DFT results

When the Sb<sub>Sn</sub> defect (next to 3 Si and 1 Sn) in SiSn (P3m1) (1 in 12) is calculated with GGA-PBEsol, the substitution energy E<sub>sub</sub> is 0.66 eV.
We ran r2SCAN meta-GGA on the AlLaCaO<sub>4</sub>(100) surface (I4mm) (9.3 Å film) and found that its ionization potential is 4.54 eV.
When ZrSn<sub>2</sub>GeSi<sub>4</sub>O<sub>16</sub> (Fmmm) is calculated with GGA-PBEsol, the cell volume per atom is 9.9 Å^3/atom.
We ran SevenNet-0 (machine-learned potential) on the V<sub>O</sub><sup>×</sup> defect (site 3 of 6) in Zr<sub>3</sub>HfO<sub>8</sub> (Amm2) (24-atom cell, from the pure elements) and found that its formation energy is 6.11 eV.
When MoTiS<sub>3</sub>Te (P3m1) is calculated with rev-vdW-DF2 (remark: doubtful), the density of states N(E) averaged over approximately E<sub>F</sub> ± 0.4 eV is 0.484 states/eV per atom.
We ran r2SCAN+rVV10 on the (110) surface of Ta (Im-3m) (7.0 Å film) and found that its density of states N(E) averaged over approximately E<sub>F</sub> ± 0.2 eV is 1.265 states/eV per atom.
When HfZr2NbTi4Si8 (Pmm2) is calculated with AM05 (remark: doubtful: it includes the strain energy of another functional's geometry), the ΔE<sub>mix</sub> vs. Pmm2 Zr<sub>3</sub>NbTi<sub>4</sub>Si<sub>8</sub> and Pmm2 Hf<sub>3</sub>NbTi<sub>4</sub>Si<sub>8</sub> is 0.734 meV per atom.
We ran GGA-PBE on the hexagonal CdSe(10-10) surface (15.2 Å film) and found that its average nearest-neighbor distance ⟨d<sub>NN</sub>⟩ is 2.636 Å, its film thickness t from the outermost nuclear positions is 13.10 Å and its closest atom–atom distance is 2.551 Å.
We ran PBE+D3(BJ) on Te2S (C2) (remark: doubtful: the cell and its end members may not have kept one structure) and found that its alloy formation energy referenced to the P3121 phases of sulfur and tellurium is -0.269 meV per atom.
We ran MACE-MPA-0 (machine-learned potential) on the (010) surface of PdPTe (Cm) (9.1 Å film) (remark: doubtful) and found that its E<sub>surf</sub> is 0.39 J/m².
When Pd<sub>2</sub>GeSi (Pmc2<sub>1</sub>) is calculated with RPBE, the density of states N(E) averaged over approximately E<sub>F</sub> ± 0.4 eV is 0.308 states/eV per atom.
When the ε-Ti<sub>2</sub>N(001) surface (P4<sub>2</sub>/mnm) (7.5 Å film) is calculated with GGA-PBEsol, the calculated bandgap is 0.00 eV.
We ran GGA-PBE on the Zn<sub>2</sub>Mg<sub>3</sub>O<sub>5</sub>(100) surface (C2/m) (17.1 Å film) and found that its calculated minimum direct energy gap is 0.163 eV.
When ordered ZnTe$_{0.25}$S$_{0.25}$Se$_{0.5}$ (Pm) is calculated with GGA-PBEsol, the theoretical density is 5.248 g/cc, the average nearest-neighbor distance ⟨d<sub>NN</sub>⟩ is 2.403 Å, the length of lattice vector a is 6.581 Å, the cell length b is 4.010 Å, the c lattice constant is 6.943 Å and the angle β between the conventional lattice vectors a and c is 90.00 degrees.
When Pb<sub>2</sub>Pd (I4/mcm) is calculated with r2SCAN meta-GGA (remark: doubtful: it includes the strain energy of another functional's geometry), the E<sub>form</sub> is -0.24 eV/atom.
When the Ga<sub>In</sub><sup>×</sup> defect (site 3 of 3) in GaInN<sub>2</sub> (P3m1) (36-atom cell, from the pure elements) is calculated with PET-OMat-S (machine-learned potential), the formation energy is -1.29 eV.